Computed values

r2SCAN predicts that Ti₂PbBi (space group P-6m2) has an E_f of -0.15 eV/atom.
r2SCAN gives BaAu₂As₄ (space group Fddd) an E_f of -0.50 eV/atom.
r2SCAN+U gives Ca₂CoTaO₆ (space group P2₁/m) a volume per atom of 11.6 Å3/atom.
r2SCAN+rVV10 gives BaHgTe2 (space group Pmc21) a calculated energy gap of 1.01 eV.
r2SCAN+rVV10 gives tetragonal CsAuI₃ perovskite a density ρ of 5.83 g cm⁻³, an energy above the convex hull of competing phases of -48 meV/atom and an atomization energy per atom of 2.61 eV/atom.
DD-r2SCANH with spin-orbit coupling gives LuYO3 (space group Cm) a calculated energy gap of 6.55 eV.
r2SCAN+U gives Ca₂VO₄ (space group P-1) a largest site-resolved magnetic moment of 0.76 μ_B, a volume magnetization μ0M of 0.00 T and a lowest energy among non-FM spin configurations, referenced to FM of -10 meV per magnetic atom.
r2SCAN gives BaZn2Ga2 (space group I4/mmm) a calculated energy gap of 0.00 eV.